Simulation summary

According to r2SCAN+rVV10, Zn substituting for Al (next to 1 As and 3 P) in Al4PAsSb2 (R3m) (1 in 16) has a computed largest Eg near the Fermi energy of 0.985 eV and a computed energy gap between occupied and unoccupied states of 0.000 eV. At the DSH level, Al6BAs7 (R3m) shows a computed largest Eg near the Fermi energy of 1.169 eV and a computed energy gap between occupied and unoccupied states of 1.169 eV. According to HSE06@PBE, a neutral native hydrogen interstitial in rock-salt potassium hydride (supercell of 32 atoms) has a computed largest Eg near the Fermi energy of 2.947 eV, a computed energy gap between occupied and unoccupied states of 1.174 eV, a M_tot per cell of 1 Bohr magnetons and a maximum site-projected spin moment of 0.031 Bohr magnetons. According to HSEsol, rhodium on the magnesium site in rhombohedral magnesium cyanamide (MgCN2) (R-3m, rhombohedral) (1 of 16 replaced) has a computed largest Eg near the Fermi energy of 1.719 eV, a computed energy gap between occupied and unoccupied states of 1.226 eV, a M_tot per cell of 1 Bohr magnetons and a maximum site-projected spin moment of 0.687 Bohr magnetons.